First-principles data

| Compound | Symmetry | Case | Method | Remark | Result | experiment |
|---|---|---|---|---|---|---|
| TaIrRhZn | I-4m2 | V(Ta)⁰ center, 32-atom cell | r2SCAN meta-GGA | - | average outward breathing displacement of the defect's nearest neighbours -0.030 angstrom; maximum host-atom displacement Δr_max 0.108 angstrom | - |
| La3RuIn | - | (10-10) thin film, about 13 Å thick (on the ordered crystal's own axes), with Y for the outermost La | BLYP | - | density of states within about 0.2 eV of the Fermi energy 0.854 states/eV per atom | - |
| CsScS2 | R3m | (11-20) surface, 5.7 Å film | DFT (PBEsol) | - | IP 3.9 eV | - |
| Ba3Pd4Zn4 | I-43m | - | r²SCAN-L | - | density of states within about 0.4 eV of the Fermi energy 0.562 states/eV per atom | - |
| L12-ordered Fe3Pt | - | Cr(Pt) center, 1 in 8 | DFT (PBEsol) | doubtful | substitution energy E_sub 0.6 eV | - |
| MnFeAl | P4/nmm | - | PBEsol+SOC | - | magnetic moment per atom 0.6 μB per atom | - |
| Cu4Hg2Si2S4Te3Se | P1 | - | r2SCAN meta-GGA | - | average volume per atom 23 Å3/atom | - |
| Ti2NbSn | P4/mmm | - | rVV10 | - | density of states within about 0.4 eV of the Fermi energy 0.904 states/eV per atom | - |
| ordered PbSe0.4Te0.6 | R-3m | - | HSE06 hybrid DFT | - | calculated minimum vertical band gap 0.951 eV | - |
| NbNi2 | Fd-3m | Mn substituting for Ni, 1 in 16 | HSE06 hybrid DFT | - | density of states within about 0.4 eV of the Fermi energy 0.665 states/eV per atom; spin polarization near the Fermi level 0.02 %; total magnetization of the cell 18.22 μ_B; maximum spin magnetic moment on a single atom 3.686 μ_B | - |
| Ag4B4TeSSe6 | P1 | - | r2SCAN meta-GGA | - | formation energy from the elements -0.1 eV per atom | - |
| (100)-oriented Ir2Pt surface | I4/mmm | 8.2 Å film | r2SCAN meta-GGA | - | ⟨d_NN⟩ 2.608 angstrom; extent of the slab's atomic coordinates along the surface normal 6.616 angstrom; separation of the closest pair of atoms 2.546 angstrom | - |
| Hf4CoP | P4/mcc | (101) surface, 4.0 Å film | r2SCAN meta-GGA | - | surface energy 1.9 J m-2 | - |
| ordered Ga0.25Al0.75Sb | Cc | Zn(Al) center (site 1 of 3), 1 in 12 | r2SCAN meta-GGA | - | a-axis lattice constant 8.709 angstrom; b 17.45 angstrom; lattice parameter c 7.530 angstrom; mean dopant-site bond length (CN = 4) 2.630 angstrom; ΔV/V (per-atom volumes) -0.396 % | - |
| (11-20)-oriented CaAlAsO surface | P63mc | 5.8 Å film | DFT-LDA | doubtful: it includes the strain energy of another functional's geometry | surface energy 1.0 J m-2 | - |
| ScNiP | Pnma | - | DFT (PBEsol) | - | average volume per atom 14 Å3/atom | - |
| BaSrCaRuO6 | F-43m | - | r2SCAN meta-GGA | not the ground state | magnetic moment per atom 0.2 μB per atom | - |
| YPo | Fm-3m | Bi(Po) center, 25% Bi | LDA+SOC | - | density of states within about 0.4 eV of the Fermi energy 0.607 states/eV per atom | - |
| (100)-oriented GaMoO4F surface | P4/nmm | 16.9 Å film | SCAN+rVV10 | - | IP 8.4 eV | - |
| cuprite (cuprous oxide) | - | (311)-oriented surface, 5.1 Å film | DFT (PBEsol) | - | calculated band gap 0.7 eV | bulk Cu2O (cuprite, Pn-3m): band gap = 2.17 eV |
| Zr3Ge3N8 | Imm2 | V(N)⁰ center (next to 3 Ge and 1 Zr), 28-atom cell | DFT-LDA | - | calculated E_gap (HOMO-LUMO) 0.000 eV | - |
| (100)-oriented V7Sn surface | I4/mmm | 10.6 Å film | vdW-DF3-opt1 | - | density of states within about 0.2 eV of the Fermi energy 1.402 states/eV per atom | - |
| TiTaNi2Al4 | Pmm2 | - | DFT (PBEsol) | - | K_0 147 GPa | - |
| (110)-oriented Ni2AgSi surface | P4/mmm | 5.8 Å film | DFT (PBEsol) | - | density of states within about 0.2 eV of the Fermi energy 0.536 states/eV per atom | - |